Simulation summary

a-InGaZnO4 with interstitial O, site relaxing to a peroxide at q = 0, with O–Ga = 1.84 Å and O–In = 2.18 Å on one O, O–Zn = 1.98 and 2.02 Å on the other by r2SCAN (remark: a learned potential made the glass; not checked against measurements, and a related check on crystals missed; the RPA puts such levels lower in energy; one site in one model) => transition level below conduction band (0/-2) 0.87 eV
In-Ga-Zn oxide (amorphous, 1:2:1 metal atomic ratio), O atom (bonded to 1 In, 1 Ga and 1 Zn; 3.84 Å from the defect) at interstitial H (charge -1; as a hydroxyl; nearest metals Ga at 2.5 Å, Ga at 2.6 Å, Ga at 2.9 Å, Ga at 3.0 Å and Zn at 3.2 Å) by LAK on r2SCAN geometries (remark: such values missed their lab check; a learned potential made the glass; metals trap two of the electrons, and in HSE06 such forms are almost never as stable as charge +1) => quadrupole coupling C_Q of ¹⁷O 4.36 MHz
the gas-phase dissociation ZrCpMe3⁺ → ZrMe3⁺ + Cp by ωB97M-V//ωB97X-D3(BJ) (remark: not checked against measurements) => dissociation energy at 0 K 2.57 eV
In-Ga-O in the amorphous phase (In:Ga at. ratio 2:1), In atom (neighbours O at 2.06, 2.18, 2.21, 2.34 and 2.52 Å; H at 1.76 Å; nearest metal Ga at 3.25 Å; 1.76 Å from the defect) at interstitial H (charge -1; as H on metal; nearest metals In at 1.8 Å, In at 2.2 Å, Ga at 2.3 Å, In at 2.6 Å and Ga at 3.5 Å) by HSE06 on r2SCAN geometries (remark: such values missed their lab check, which had only other elements; a learned potential made the glass; usually not the lowest form at this charge; the sign means little, as η is near 1) => quadrupole coupling C_Q of ¹¹⁵In -401 MHz, field-gradient asymmetry η 0.97
Ge2LaNi2 (space group I4/mmm), at the r2SCAN equilibrium geometry by LAK + Boltzmann transport with a constant relaxation time (remark: the same calculation in r2SCAN missed its lab check on Hall coefficients for a constant mean free path) => ordinary weak-field Hall coefficient at 295 K (negative if electron-like) (field along a) 2.34 ×10⁻¹⁰ m³/C, ordinary weak-field Hall coefficient at 295 K (negative if electron-like) (field along c) -1.20 ×10⁻¹⁰ m³/C, ordinary weak-field Hall coefficient at 295 K (negative if electron-like) (averaged over directions) 1.16 ×10⁻¹⁰ m³/C
loss of F⁻ from ReOF4 on gas-phase electron attachment to leave neutral ReOF3 by PBE0-D3(BJ)//ωB97X-D3(BJ) (remark: not checked against measurements) => thermochemical threshold energy at 0 K 1.42 eV
gas-phase dissociative ionization e⁻ + SiMe2Ph → SiMe2 + Ph⁺ + 2 e⁻ by B2GP-PLYP-D3(BJ)//ωB97X-D3(BJ) (remark: not checked against measurements) => thermochemical threshold energy at 0 K 11.44 eV
W-doped SnO2 (P42/mnm, 6.25% of Sn sites substituted, 1.7×10²¹ cm⁻³), neutral dopants in a periodic supercell, undoped r2SCAN lattice parameters, without SOC by LAK on r2SCAN geometries (remark: not checked against measurements; dopant states pin the Fermi level, so the carrier count is an estimate) => dopant scattering potential for electrons (rms matrix element times cell volume, between states 0.82 Å⁻¹ apart and 1.90 eV from the band edge) 62 eV Å³
interstitial H in non-crystalline In-Zn oxide of metal ratio In:Zn = 1:1, total charge +1, hydroxyl with metal–O distances 2.02 Å (Zn), 2.21 Å (In), 2.27 Å (Zn), H lying 1.66 Å from the nearest other O by r2SCAN (remark: a learned potential made the glass; this method's wavenumbers just missed their lab check) => harmonic O-H stretch wavenumber 3174 cm-1, O-H bond length 0.990 Å, Bader charge of H 0.59 e
α-cristobalite SiO2(101) with 4.9 single silanols per nm², surface O atom (bonded to Si, and to Hf of the adsorbate; 0.3 Å below the adsorbate-free surface's top heavy atom) beside the adsorbed product of the step O-H* + Hf(MeCp)2Me(OMe) → O-Hf(MeCp)Me(OMe)* + MeCpH, coverage 0.61 per nm² by r2SCAN on r2SCAN+rVV10 geometries (remark: the product may have lower forms) => Bader charge of O (ground state) -1.47 e, Bader charge of O (with the core hole, counting its charge) -0.83 e
gas-phase protolysis Mo(CH2CHCH2)Cp(CO)2 + CH3OH → Mo(CH2CHCH2)(CH3O)(CO)2 + CpH by transition-state theory with Eckart tunneling on PW6B95-D3(BJ)//ωB97X-D3(BJ) (remark: the same calculation in ωB97M-V missed its lab check on rates; part of the path wasn't followed, so the barrier may be higher) => log10 of the rate constant in cm³ molecule⁻¹ s⁻¹ (100 °C, high-pressure limit) -36.1, log10 of the rate constant in cm³ molecule⁻¹ s⁻¹ (200 °C, high-pressure limit) -31.5, log10 of the rate constant in cm³ molecule⁻¹ s⁻¹ (300 °C, high-pressure limit) -28.5, log10 of the rate constant in cm³ molecule⁻¹ s⁻¹ (400 °C, high-pressure limit) -26.3
clean Mo(110), surface Mo atom (bonded to 10 Mo, and to N and Si of the adsorbate; 0.1 Å above the adsorbate-free surface's top heavy atom) beside reacted SiMe2(NMe2)2 (split into C5H15N2Si (on Mo) and CH3 (on Mo)), θ = 0.89 nm⁻² by r2SCAN+rVV10 (remark: other products may be lower) => shortest bond length Mo-Mo 2.71 Å, longest bond length Mo-Mo 3.17 Å, bond length Mo-N (to the adsorbate) 2.29 Å, bond length Mo-Si (to the adsorbate) 2.73 Å
w-AlN, ruthenium at the aluminum position (Ru_{Al}) by r2SCAN with HSE06 band edges (remark: such peaks were too low in GaN) => emission peak if radiative (hole capture at charge 0) 2.22 eV
RhH(CO)3 + H2O → RhH2(OH)(CO)3 (gas phase, oxidative addition) by transition-state theory with Eckart tunneling on PW6B95-D3(BJ)//ωB97X-D3(BJ) (remark: the same calculation in ωB97M-V missed its lab check on rates; may be far slower at low pressure) => log10 of the rate constant in cm³ molecule⁻¹ s⁻¹ (100 °C, high-pressure limit) -36.7, log10 of the rate constant in cm³ molecule⁻¹ s⁻¹ (200 °C, high-pressure limit) -31.8, log10 of the rate constant in cm³ molecule⁻¹ s⁻¹ (300 °C, high-pressure limit) -28.5, log10 of the rate constant in cm³ molecule⁻¹ s⁻¹ (400 °C, high-pressure limit) -26.1
MoP (space group P-6m2), freestanding (10-10) thin film (t = 0.84 nm), thickness: 6 atomic layers, termination: asymmetric (P on top), adsorbate: Cl (ordered, top side only), coverage: 9.7 atoms/nm² by RPBE on rescaled r2SCAN geometries (remark: not checked against measurements; the adsorbed atoms are so close that they probably repel and overlap) => adsorption energy per Cl atom (against ½ Cl2, negative if bound, without zero-point energy) -0.84 eV
one adsorbed molybdenum atom at a step with a triangular microfacet (B type) on the (0001) surface of ruthenium by transition-state theory on r2SCAN+rVV10 with PBEsol's prefactor (remark: this method missed its lab check on barriers; the slab's magnetism may be an artefact) => rate per path of descending the step by a hop (25 °C) 0.0023 s⁻¹, rate per path of descending the step by a hop (100 °C) 2.5 s⁻¹, rate per path of descending the step by a hop (250 °C) 7100 s⁻¹, rate per path of descending the step by a hop (400 °C) 590000 s⁻¹
alpha-Al2O3, carbon-carbon pair (C_{Al}–C_{Al}), charge -4, C1 symmetry, atom: the other of the defect's two C, with 1 C, 1 O and 1 Al as neighbours by r2SCAN => single-atom (Einstein) wavenumber (stiffest axis, with all other atoms held) 1429 cm-1, single-atom (Einstein) wavenumber (middle axis, with all other atoms held) 1099 cm-1, single-atom (Einstein) wavenumber (softest axis, with all other atoms held) 533 cm-1
gas-phase reaction Al(CH3CH(CH2)CH3)2(CH2CHCH2) → AlH(CH3CH(CH2)CH3)(CH2CHCH2) + CH3C(CH2)CH3 by rev-vdW-DF2//PBE0-D3(BJ) (remark: the same calculation in ωB97M-V missed its lab check) => reaction enthalpy at 298 K 89.2 kJ/mol
aqueous cleavage of the Si-N bond of Si(NH2)2(OH)-NHSiH3 (a cluster model of silicon nitride) by HO2⁻ (keeping its O-O bond), 3 additional explicit water molecules, 1 M etchant, associative mechanism by ωB97M-V/SMD//B3LYP-D4 (remark: this method missed its lab check) => electronic energy of the product complex relative to the separated reactants -74.4 kJ/mol
gas-phase reaction e + CoI → I⁺ + Co + 2e by PBE0-D3(BJ)//ωB97X-D3(BJ) (remark: not checked against measurements; includes a large, rough spin-orbit shift) => thermochemical threshold energy at 0 K 13.14 eV
GaF3(01-12), fivefold site, reaction Ga* + 3 F* + SiI4(g) → Ga vacancy + GaF2I(g) + SiFI3(g) at a top Ga atom (originally bonded to 5 F), lateral cell area of 2.01 nm² by r2SCAN+rVV10 (remark: this method missed its lab check on which materials etch) => overall reaction energy per atom removed 3.54 eV
gas-phase reaction ZnMe(NSi2H6) → ZnMe + NSi2H6, NSi2H6: disilylamido by a collision-limit estimate on ωB97M(2)//PBE0-D3(BJ) (remark: not checked against measurements) => log10 of an upper bound on the high-pressure rate constant in s⁻¹ (200 °C) -26.6, log10 of an upper bound on the high-pressure rate constant in s⁻¹ (300 °C) -18.7, log10 of an upper bound on the high-pressure rate constant in s⁻¹ (400 °C) -13.2
atomic H adsorbed on Al/Ni-terminated NiAl(110) precovered with 0.6 Ni(Cp) per nm², simulation cell of 1.64 nm² in the surface plane by RPBE//rev-vdW-DF2 (remark: the same calculation in rev-vdW-DF2 missed its lab check on clean surfaces; the clean surface's cell may differ in width) => change in adsorption energy from the clean surface (positive if weaker) -0.04 eV
the gas-phase abstraction RhCl(CO)2 + SiH3 → Rh(CO)2 + SiH3Cl by transition-state theory with Eckart tunneling on ωB97M-V//ωB97X-D3(BJ) (remark: not checked against measurements; in ωB97M-V at 300 °C it's limited by collisions, so only an upper bound; overstated, as the saddle lies below the reactants) => log10 of the rate constant in cm³ molecule⁻¹ s⁻¹ (100 °C, high-pressure limit) -9.4, log10 of the rate constant in cm³ molecule⁻¹ s⁻¹ (200 °C, high-pressure limit) -9.3, log10 of the rate constant in cm³ molecule⁻¹ s⁻¹ (300 °C, high-pressure limit) -9.3, log10 of the rate constant in cm³ molecule⁻¹ s⁻¹ (400 °C, high-pressure limit) -9.2